tetragonal Co<sub>2</sub>PtNi<sub>5</sub> (I4/mmm) was studied in DFT-PBEsol, where its excess enthalpy over a mechanical mixture of Pm-3m Ni<sub>3</sub>Co and Pm-3m Pt<sub>3</sub>Co equals -8.313 meV per atom, its isotropic Poisson ratio (VRH) equals 0.291, its polycrystalline longitudinal elastic wave velocity v<sub>l</sub> equals 5.843 km s⁻¹, its polycrystalline shear wave velocity equals 3.173 km s⁻¹ and its θ<sub>D</sub>^el equals 472.4 K.